Calculated properties

compound	symmetry	method	energy relative to the Fm-3m structure [meV/atom]
ZrS2	Pca21	DFT-PBEsol	-186.2